Calculated properties

formula & case & functional & remark & direct non-radiative multiphonon capture cross-section for holes at 300 K, defect initially in charge state 0 [cm²] & direct non-radiative multiphonon capture cross-section for holes at 150 K, defect initially in charge state 0 [cm²] & direct non-radiative multiphonon capture cross-section for holes at 450 K, defect initially in charge state 0 [cm²] & hole capture coefficient C_p at 300 K by direct multiphonon capture, initial charge state 0 [cm³/s] & E_a of the hole-capture cross-section σ_p(T) around 300 K (initial charge state q = 0) [eV] \\
\hline
4H-silicon carbide & silicon–oxygen complex (Si_C–Oᵢ), at the k site of C, total magnetic moment 1 μ_B for q = +1 and 0 μ_B for q = 0 & HSE06 + one-dimensional multiphonon theory & one charge is never the lowest (negative U); from an extrapolated curve; depends on where the coupling is taken; such values missed their lab check badly, and real capture can be far faster & 3.7e-15 & 3.8e-15 & 4.4e-15 & 3.4e-08 & 0.01 \\